Computed values

We ran harmonic transition-state theory on rev-vdW-DF2 on the reaction Mo(CH2CHCH2)Cp(CO)2* → Mo(CH2CHCH)Cp(CO)2* + H* on Mo(110) precovered with 1.7 CH2CHCH2 per nm² (1.75 nm² cell) (remark: this method missed its lab check on clean surfaces' barriers; may be too fast, as any rise to the separated fragments isn't counted) and found that its log10(sr) at 300 °C, with sr the reactive sticking coefficient without blocking by the layer is 0.0.